DFT results

At the SevenNet-l3i5 (machine-learned potential) level, NaFeBr4 (P4/mmm) shows an energy of formation of -0.6 eV/atom.
According to PBE+D3(BJ), MoCrO3S3 (Pm) has an energy of formation of -1.0 eV/atom.